Computed values

transition state for conversion of SiH₃N(CH₃)₂ and HBr into SiH₂BrN(CH₃)₂ and H₂ by homogeneous vapor-phase protonolysis, singlet PES; ωB97X-D3(BJ); bond-breaking Si···H distance: 1.76 Å; Si-H Mayer bond order (breaking bond): 0.35; bond-breaking H···Br distance: 1.94 Å; H-Br Mayer bond order (breaking bond): 0.23; distance between the Si and Br atoms of the bond being made: 2.74 Å; MBO(Si···Br) for the bond being formed: 0.52
the second transition state in the aqueous cleavage of the Si-H bond of SiH(SiH3)2-H (a cluster model of silicon) by HF, 4 further explicit waters, etchant at 1 mol/L, associative path; at this point: Si-H breaks and 2 H transfers; B3LYP-D4/C-PCM; Si–H_LG distance (LG: leaving group): 1.766 Å; imaginary frequency magnitude: 865 cm⁻¹
transition state in the aqueous oxidation of the Si-H bond of Si(SiH3)3-H (a cluster model of silicon) by H2O2, no further explicit waters, etchant at 1 mol/L, one-step oxidation; at this point: Si-O forms, H-O forms, Si-H breaks, O-O breaks and H transfer; B3LYP-D4/C-PCM (remark: a closed shell was kept, though an open one is lower); Si–H_LG distance (LG: leaving group): 1.671 Å; imaginary frequency magnitude: 833 cm⁻¹; internuclear distance of the nascent Si–O bond: 2.890 Å; ∠(incoming group···central atom–leaving group): 7 deg
first intermediate in the aqueous oxidation of the Si-H bond of SiH2(NH2)-H (a cluster model of hydrogen-rich nitride or polysilazane) by HO2⁻, 3 further explicit waters, etchant at 1 mol/L, multistep oxidation; at this point: adduct; B3LYP-D4/C-PCM; Si–H_LG distance (LG: leaving group): 1.509 Å; Si–O bond distance (new bond): 1.900 Å; angle subtended at the central atom by the added group and the leaving group: 79 deg
the intermediate in the aqueous cleavage of the Si-H bond of SiH(GeH3)2-H (a cluster model of SiGe) by HF2⁻ with NH4⁺, 3 further explicit waters, etchant at 1 mol/L, its parts already together, associative path; at this point: adduct; B3LYP-D4/C-PCM; Si–H_LG distance (LG: leaving group): 1.486 Å; Si–F bond distance (new bond): 1.857 Å; angle subtended at the central atom by the added group and the leaving group: 88 deg
third transition state in the aqueous cleavage of the Si-H bond of SiH2(NH2)-H (a cluster model of hydrogen-rich nitride or polysilazane) by OH⁻, 3 further explicit waters, etchant at 1 mol/L, associative path; at this point: Si-O forms; B3LYP-D4/C-PCM; Si–H_LG distance (LG: leaving group): 1.493 Å; imaginary frequency magnitude: 145 cm⁻¹; internuclear distance of the nascent Si–O bond: 2.535 Å; ∠(incoming group···central atom–leaving group): 76 deg
second transition state in the aqueous cleavage of the Si-H bond of Si(OH)-H on an edge of a ten-atom cage cut from silicon and capped with H, as on a (100) face (a cluster model of silicon) by NH2O⁻, 3 further explicit waters, etchant at 1 mol/L, associative path; at this point: Si-H breaks and 2 H transfers; B3LYP-D4/C-PCM; Si–H_LG distance (LG: leaving group): 2.102 Å; imaginary frequency magnitude: 1226 cm⁻¹